* monoclinic NiZr2GeSi (C2/m): r2SCAN a-axis length 9.887 angstrom, unit-cell parameter b 3.905 angstrom, c-axis lattice parameter 9.617 angstrom, calculated density 6.927 g/cm³, average nearest-neighbor distance 2.499 angstrom, lattice parameter β (conventional cell) 118.0 degrees
* tetragonal AlZn5Ag2 (I4/mmm), neutral Ag vacancy, calculated in a cell of 32 atoms: r2SCAN density of states within about 0.4 eV of the Fermi energy 0.279 states/eV per atom
* orthorhombic SnPd2P(100) surface (Pnma), film thickness 13.8 Å: HSE06 vacuum work function 4.36 eV
* tetragonal PtIr3 (P4/mmm), neutral Ir vacancy (next to 12 Ir), supercell size: 48 atoms, chemical potential limit: Ir-rich: TM (remark: doubtful: it includes the strain energy of another functional's geometry) E_f 2.35 eV
* hcp Al (P63/mmc), Au substituting for Al, 1 in 36: PET-MAD-S 1.6 (machine-learned potential) energy of substitution -0.50 eV
* rock salt ZnO, substitutional Y impurity at the Zn site, 3.7% Y doping: HSE06 calculated largest spacing between adjacent energy levels near the Fermi level 2.487 eV, calculated energy gap between occupied and unoccupied states 0.000 eV [observed: undoped ZnO (hexagonal, P63mc): band gap 3.35 eV]
* RuBa2NaO6, thin (110)-oriented layer, roughly 12 angstroms thick: r2SCAN magnetization M 0.10 μ_B/atom
* BaPt3As (Cmcm), (110) surface, 10.9 Å film: HSE06 density of states within about 0.2 eV of the Fermi energy 0.274 states/eV per atom
* monoclinic Al5Cr (C2/c): vdW-DF-cx density of states within about 0.4 eV of the Fermi energy 0.370 states/eV per atom
* tetragonal VBa3O5 (I4/mcm), substitutional Sr impurity at the Ba site (10-fold site), 1 out of 12: HSE12 (remark: doubtful) calculated largest spacing between adjacent energy levels near the Fermi level 3.081 eV
* rhombohedral Sn3SiS6 (R3): rev-vdW-DF2 (remark: doubtful) effective mass of electrons 0.76 m_e
* tetragonal GaIn2AsSb2(100) surface (I-4m2), film thickness 4.4 Å: HISS+SOC ionization energy 5.31 eV